{"compound": "NaTlSeS₂", "space_group": "Cmc2₁", "method": "r2SCAN+rVV10", "modulus of rigidity (G) [GPa]": 11, "Young's modulus E [GPa]": 29}
{"compound": "B1 lithium hydride", "method": "DFT-PBE", "modulus of rigidity (G) [GPa]": 43, "Young's modulus E [GPa]": 92, "experimental value": "shear modulus 35 GPa (polycrystal, 298 K, 7Li isotope, ultrasound), Young's modulus 76 GPa (polycrystal, 298 K, 7Li isotope, ultrasound)"}